First-principles data

r2SCAN+rVV10 run on polar orthorhombic (Pca21) Hf0.5Zr0.5O2 with Al on 6.25% of the cation sites, Si on 3.12% of the cation sites and compensating vacancies on 1.56% of the O sites, stress-free, one quasi-random Zr15Hf14Al2SiO63 cell, single domain, axis 1 the long one and 3 along the polarization as counted from fluorite (remark: the polar phase is strongly distorted) finished: clamped-ion piezoelectric constant e33 = 0.48 C/m², internal-strain part of the piezoelectric constant e33 = -2.12 C/m², clamped-ion elastic constant C33 = 457 GPa
r2SCAN+rVV10 run on polar Pca2₁ Hf0.5Zr0.5O2 with cation-site fractions of 6.25% Ca and 12.5% Nb, stress-free, one quasi-random Hf13Zr13Nb4Ca2O64 cell, single domain, axis 1 the long one and 3 along the polarization as counted from fluorite finished: clamped-ion piezoelectric constant e33 = 0.63 C/m², internal-strain part of the piezoelectric constant e33 = -2.33 C/m², clamped-ion elastic constant C33 = 431 GPa